Crystal  Symmetry  System  Theory  Remark  Result  lab value
eta2-CuAl  C2/m, No. 12  -  GGA-PBEsol  -  lattice parameter along the a axis 11.955 Å; b lattice parameter 4.0591 Å; length of lattice vector c 6.8333 Å  -
B1-phase AlN with Sr occupying 4.17% and Sn occupying 4.17% of cation sites  -  zero pressure, one Al₄₄Sr₂Sn₂N₄₈ SQS  GGA-PBEsol  not checked against measurements  unit-cell edge length a 4.136 Å  -
polar orthorhombic (Pca21) ZrO₂ with Sc on 12.5% of the cation sites and compensating vacancies on 3.12% of the O sites  -  zero pressure, one Zr₂₈Sc₄O₆₂ SQS  r²SCAN+rVV10  not checked against measurements; the polar phase is strongly distorted  unit-cell edge length a 5.232 Å; b lattice parameter 5.064 Å; unit-cell dimension along the c axis 5.102 Å  -
h-BN-like bulk AlN (layers kept flat) with 16.7 cat.% In overall and alternating In-containing and In-free basal planes  -  Al₄₀In₈N₄₈ supercell, zero stress  LDA  not checked against measurements  unit-cell edge length a 3.347 Å; unit-cell dimension along the c axis 4.290 Å  -
wurtzite GaN doped with 8.33% Gd on the cation sites  -  (0001) film, biaxial strain ε = -3%, one quasi-random cation arrangement in a Ga₄₄Gd₄N₄₈ cell  LDA  not checked against measurements  unit-cell edge length a 3.113 Å; unit-cell dimension along the c axis 5.286 Å  -
rutile TiO2 with 2 Y for Ti and 1 O vacancy in 8 formula units  -  lowest arrangement found, (110) film at +2% biaxial strain, space group Imm2, the ideal rutile cell's axes a ≤ b  LDA  not checked against measurements; for one orientation of the dopants  unit-cell edge length a 4.706 Å; b-axis lattice constant 4.706 Å; length of lattice vector c 3.167 Å; cell volume divided by the number of formula units 35.00 Å^3; largest cell-angle deviation Δθ_max from 90° 3.8 °  -
layered hexagonal (held flat) AlN with Ca on 16.7% of the cation sites and Zr on 16.7% of the cation sites  -  stress-free, one quasi-random Al32Ca8Zr8N48 cell  LDA  not checked against measurements  unit-cell edge length a 3.461 Å; unit-cell dimension along the c axis 4.357 Å  -
wurtzite GaN with Li on 12.5% of the cation sites and Si on 25% of the cation sites  -  stress-free, one quasi-random Ga30Si12Li6N48 cell  GGA-PBEsol  not checked against measurements  unit-cell edge length a 3.121 Å; unit-cell dimension along the c axis 5.080 Å  -
zinc blende GaN with Lu on 50% of the cation sites  -  stress-free, one quasi-random Ga24Lu24N48 cell  GGA-PBEsol  not checked against measurements  unit-cell edge length a 4.789 Å  -
wurtzite AlN alloyed with Be and Hf at 16.7% and 16.7% of the cation sites, respectively  -  zero pressure, one Al₃₂Be₈Hf₈N₄₈ SQS  LDA  not checked against measurements  unit-cell edge length a 3.147 Å; unit-cell dimension along the c axis 4.848 Å  -
perovskite phase of SrTiO₃  -  (111) film clamped to the lattice of CaRuO3, space group P-1, pseudocubic axes a ≤ b ≤ c  LDA  not checked against measurements  unit-cell edge length a 3.808 Å; b-axis lattice constant 3.822 Å; length of lattice vector c 3.832 Å; cell volume divided by the number of formula units 55.72 Å^3; mean bridging-anion bond angle between neighbouring octahedra 168.6 °; largest cell-angle deviation Δθ_max from 90° 1.6 °  -
cubic In1 P1  F-43m, No. 216  P = 4 GPa, hydrostatic and constant  r²SCAN  -  lattice parameter along the a axis 5.804 Å  In1 P1 (cubic, F-43m) at ambient pressure: a = 5.869 Å